{"compound": "YAlN2", "space_group": "P4/mmm", "system": "on the lattice of YScN2", "method": "DFT (PBE)", "bulk elastic modulus [GPa]": 121}